[r²SCAN+rVV10] ordered CuAlTe₁.₅Se₀.₅ (C2, No. 5): lattice thermal conductivity in its best direction at 300 K by the Boltzmann equation in r2SCAN = 8.72 W/(m K), rise in the lattice thermal conductivity in r2SCAN with dispersion forces at 300 K with one isotope of each element = 1.9 %
[r²SCAN+rVV10] sulvanite-type Cu₃VTe₄ (111) (remark: may be polar): surface energy = 0.69 J/m2
[r²SCAN+rVV10] Li₂In₄AlAs₃Se₄ (001) (I4̄m2, No. 119) (remark: may be polar): surface energy = 1.11 J/m2
[r²SCAN] Ba₈Al₁₆O₃₁ (C2, No. 5): volume = 15.0 Å³/atom
[r²SCAN0] Sr₃Al₂Si₃O₁₂ (Ia3̄d, No. 230): net magnetic moment = 0.00 μB/atom
[HSE06] LiBaIrF6 (P21/c): calculated band gap = 4.76 eV
[r²SCAN] Ni3Sn-type ZrNi₃: density = 8.65 g/cm³, energy above competing phases = -32 meV/atom, cohesive energy = 5.35 eV/atom, states at Fermi level = 0.33 per eV per atom; vs experimental value: density = 8.3 g/cm³
[r²SCAN with independent particles and HSE06's gap] YInSiO₄ (Pnma, No. 62): spread of the onset of absorption between polarisations = 1.16 eV, electronic permittivity by independent particles = 4.68, limiting solar efficiency of a film 500 nm thick = 18.3 %, absorption coefficient at 589 nm = 0.00 per μm